ZrS2 (zirconium sulfide) [P6_3mc, no. 186] | r2SCAN+D4 | net magnetization 0.0 Bohr magnetons per atom
IrGaSn [P4/nmm] | DFT-r2SCAN | net magnetization 0.0 Bohr magnetons per atom
Li2BaGeS4 [I-42m, no. 121] | r2SCAN+rVV10 | net magnetization 0.0 Bohr magnetons per atom
Pt3TlGa2 [P6/mmm] | DFT-PBE | net magnetization 0.0 Bohr magnetons per atom
MgAl6SiC4O4 [P3m1, no. 156] | DFT-r2SCAN | net magnetization 0.0 Bohr magnetons per atom
Ba2PtHg intermetallic [Fm-3m, no. 225] | DFT-r2SCAN | net magnetization 0.0 Bohr magnetons per atom
CaAu2S2 [I41/amd] | DFT-r2SCAN | net magnetization 0.0 Bohr magnetons per atom
Gd2Ru2Al intermetallic [Cmce, no. 64] | DFT-r2SCAN | net magnetization 2.8 Bohr magnetons per atom
Sr2H3I [P-3m1, no. 164] | DFT-r2SCAN | net magnetization 0.0 Bohr magnetons per atom
ZrTcP (zirconium technetium phosphide) [P-62m, no. 189] | DFT-PBEsol | net magnetization 0.0 Bohr magnetons per atom
Ba2InO3Cl [P4/nmm, no. 129] | DFT-r2SCAN | net magnetization 0.0 Bohr magnetons per atom
Ga5Al(BO3)6 [P-3, no. 147] | DFT-r2SCAN | net magnetization 0.0 Bohr magnetons per atom
Mn4Ni5Sb4 (manganese nickel antimonide) [R3m, no. 160] | DFT-r2SCAN | net magnetization 1.3 Bohr magnetons per atom
Pt2TeSeS2 [Pmc2_1, no. 26] | r2SCAN+D4 | net magnetization 0.0 Bohr magnetons per atom
Ra4Sr2Al9 [R-3m] | DFT-r2SCAN | net magnetization 0.0 Bohr magnetons per atom
Ca2Rh2Al intermetallic [Immm, no. 71] | DFT-r2SCAN | net magnetization 0.0 Bohr magnetons per atom
ScCu4Al8 intermetallic [I4/mmm, no. 139] | DFT-r2SCAN | net magnetization 0.0 Bohr magnetons per atom
orthorhombic OsB2 | r2SCAN+rVV10 | net magnetization 0.0 Bohr magnetons per atom
Cs3Cu2I5 (cesium copper iodide) [Pnma, no. 62] | r2SCAN+rVV10 | net magnetization 0.0 Bohr magnetons per atom
CsAu4InS4 (cesium gold indium sulfide) [P-42_1c, no. 114] | r2SCAN+rVV10 | net magnetization 0.0 Bohr magnetons per atom
HfOsP [P-62m] | DFT-r2SCAN | net magnetization 0.0 Bohr magnetons per atom
NiCuAl2 [Fm-3m] | DFT-r2SCAN | net magnetization 0.0 Bohr magnetons per atom
PbUO4 (lead uranium oxide) [R-3m, no. 166] | DFT-r2SCAN | net magnetization 0.0 Bohr magnetons per atom
GeTe [R-3m, no. 166] | r2SCAN+rVV10 | net magnetization 0.0 Bohr magnetons per atom